Calculated properties

Q: What does DD-PBE0 give for a single Cl-for-O substitution in a low-density model of amorphous InGaZnO4 at 5.24 g/cm³ (average over sites) (remark: a learned potential made the glass; not checked against measurements; some of its traps are shallow in r2SCAN, and may ionise in a larger cell)?
A: The charge-state transition level (1+/1−) under the CBM is -0.04 eV.